First-principles data

AlBSb2 [I-42d] was studied in HSE, where its electron band mass equals 0.33 mₑ. A two-dimensional structure of HfSn2S4Se2 [C2/m] (3 layers) was studied in rVV10, where its electron band mass equals 0.69 mₑ.